Simulation summary

WCl₅ adsorption complex on OH-covered amorphous HfO₂, with 6.7 OH groups/nm², adsorbed as the whole molecule, 0.84 per square nanometre by r2SCAN+rVV10 (remark: one small patch, and a learned potential made the glass; a bond of the surface opens) → shortest bond from adsorbate Cl to surface Hf 2.76 Å, shortest bond from adsorbate W to surface O 1.79 Å, shortest hydrogen bond (O-H···Cl, from the surface's H to the acceptor) 2.11 Å, largest change in W-Cl bond length on adsorption 0.284 Å